Computed values

Calculations on a single Pd_Ti substitution 4.2 Å below the (100) surface of TiN with rev-vdW-DF2 (remark: this method missed its lab check on pure metals) yield an energy to replace one titanium atom with palladium using the elemental solids as reservoirs of 6.30 eV.

With BEEF-vdW on rescaled rev-vdW-DF2 geometries, we obtain for Zr in place of one Mo atom 0.7 Å below the Mo(111) surface (remark: the same calculation in rev-vdW-DF2 missed its lab check on pure metals) an energy to replace one molybdenum atom with zirconium using the elemental solids as reservoirs of -0.26 eV and a seg. energy (ref. like site at depth 5.2 Å, negative favors this site) of -0.34 eV.

Calculations on H in place of one N atom 0.8 Å below the N-terminated ε-TaN(10-11) surface (H sits at the side of the vacancy, whose formation is included) with BEEF-vdW on rescaled rev-vdW-DF2 geometries (remark: the same calculation in rev-vdW-DF2 missed its lab check on pure metals) yield a substitution energy (H taken from gaseous ½ H2, N returned to gaseous NH3 minus 3/2 H2) of 1.20 eV and a seg. energy (ref. like site at depth 4.8 Å, negative favors this site) of -1.65 eV.

With RPBE on rescaled rev-vdW-DF2 geometries, we obtain for Ga in place of one Si atom 1.6 Å below the Ni/Si-terminated NiSi(010) surface (axes b < a < c) (remark: the same calculation in rev-vdW-DF2 missed its lab check on pure metals) an E_subst for Ga replacing Si, with μ(Ga) = E(GaH3, gas) − (3/2)E(H2, gas) and μ(Si) = E(solid Si) per atom of -0.71 eV and a seg. energy (ref. like site at depth 5.0 Å, negative favors this site) of 0.13 eV.

With r²SCAN+rVV10 on rescaled rev-vdW-DF2 geometries, we obtain for Mo in place of one Ti atom 1.0 Å below the Si-terminated C49-TiSi2(021) surface (axes a < c < b) (remark: the same calculation in rev-vdW-DF2 missed its lab check on pure metals; the real surface would probably be partly covered by its own adatoms) an energy to replace one titanium atom with molybdenum using the elemental solids as reservoirs of 0.70 eV and a seg. energy (ref. like site at depth 4.5 Å, negative favors this site) of -0.37 eV.

Calculations on Si/Ti-terminated Ti5Si3(0001) with one Si atom 2.6 Å below the surface replaced by H (vacancy formation included, H at the side of the vacancy) with rev-vdW-DF2 (remark: this method missed its lab check on pure metals) yield a substitutional formation energy of H on the Si site relative to ½ H2(g) and bulk Si of 2.55 eV and a seg. energy (ref. like site at depth 5.1 Å, negative favors this site) of -0.41 eV.

With RPBE on rescaled rev-vdW-DF2 geometries, we obtain for Sc in place of one Ti atom 4.0 Å below the Al-terminated Al3Ti(110) surface (remark: the same calculation in rev-vdW-DF2 missed its lab check on pure metals) an energy to replace one titanium atom with scandium using the elemental solids as reservoirs of 0.21 eV.

With rev-vdW-DF2, we obtain for Pd_Ti in TiSi(210) (Si/Ti-terminated, site depth 5.1 Å) (in the b < c < a setting) (remark: this method missed its lab check on pure metals) an energy to replace one titanium atom with palladium using the elemental solids as reservoirs of 1.73 eV.

Calculations on Rh in place of one Ru atom 2.1 Å below the Ru(0001) surface with RPBE on rescaled rev-vdW-DF2 geometries (remark: the same calculation in rev-vdW-DF2 missed its lab check on pure metals) yield an energy to replace one ruthenium atom with rhodium using the elemental solids as reservoirs of 0.16 eV and a seg. energy (ref. like site at depth 4.2 Å, negative favors this site) of 0.20 eV.

Calculations on a single tin atom substituted into the titanium lattice 2.2 Å beneath the (0001) face with BEEF-vdW on rescaled rev-vdW-DF2 geometries (remark: the same calculation in rev-vdW-DF2 missed its lab check on pure metals; magnetic, but relaxed without spin) yield a formation energy of substitutional Sn on the Ti site (relative to bulk solid α-Sn and Ti) of -0.55 eV.

Calculations on Sb in place of one Si atom 0.6 Å below the Si-terminated hexagonal MoSi2(10-11) surface with rev-vdW-DF2 (remark: this method missed its lab check on pure metals) yield an E_subst for Sb replacing Si, with μ(Sb) = E(SbH3, gas) − (3/2)E(H2, gas) and μ(Si) = E(solid Si) per atom of -1.85 eV and a seg. energy (ref. like site at depth 4.5 Å, negative favors this site) of -2.48 eV.

With rev-vdW-DF2, we obtain for Zr in place of one Cu atom 3.7 Å below the Cu(110) surface (remark: this method missed its lab check on pure metals) an energy to replace one copper atom with zirconium using the elemental solids as reservoirs of 0.44 eV.

With r2SCAN, we obtain for Ta substituting for W in amorphous W64B20N16 (site-averaged) (remark: not checked against measurements; a learned potential made the glass) an E_sub with μ_Ta and μ_W set to the bulk elements of -0.63 eV.

Calculations on Rh substituting for one Ru atom in the top layer of the Al/Ru-terminated RuAl(110) surface with RPBE on rescaled rev-vdW-DF2 geometries (remark: the same calculation in rev-vdW-DF2 missed its lab check on pure metals) yield an energy to replace one ruthenium atom with rhodium using the elemental solids as reservoirs of -1.11 eV and a seg. energy (ref. like site at depth 4.2 Å, negative favors this site) of -0.13 eV.

Calculations on Bi substituting for W in amorphous WSi2 (site-averaged) with r2SCAN (remark: not checked against measurements; a learned potential made the glass) yield an E_sub with μ_Bi and μ_W set to the bulk elements of 3.97 eV.

With r²SCAN+rVV10 on rescaled rev-vdW-DF2 geometries, we obtain for one S atom filling a single Zr vacancy 4.6 Å beneath the Si-terminated (021) facet of ZrSi2 (axes labelled so that c < a < b, relaxed S sits off its lattice site) (remark: the same calculation in rev-vdW-DF2 missed its lab check on pure metals) an energy to replace one zirconium atom with sulfur, using gaseous H2S minus H2 as the source and solid zirconium as the sink of 4.36 eV.